First-principles data

formula  space group  functional  result
orthorhombic gadolinium neptunium selenide GdNpSe$_4$  Imm2  r2SCAN+rVV10  Gd 5d orbital occupancy per atom 1.9; Gd 4f orbital occupancy per atom 7.1; occupied Gd 4f band centre relative to E$_F$ -5.03 eV; Np 6d orbital occupancy per atom 2.2; Np 5f orbital occupancy per atom 4.0; occupied Np 5f band centre relative to E$_F$ -0.83 eV
tetragonal intermetallic HfTiAg$_2$  P4mm  DFT (r2SCAN)  size of the spin moment per titanium atom with spin-orbit interaction included 0.67 Bohr magnetons
Na2SrNpBr8  P2/m  r2SCAN+U  Np–Br nearest-neighbor distance 2.77 angstrom; Na–Br nearest-neighbor distance 2.85 angstrom; Sr–Br nearest-neighbor distance 2.93 angstrom
orthorhombic intermetallic LaAuGa$_3$  Cmcm  DFT (r2SCAN)  Au–Ga nearest-neighbor distance 2.52 angstrom; La–Ga nearest-neighbor distance 3.30 angstrom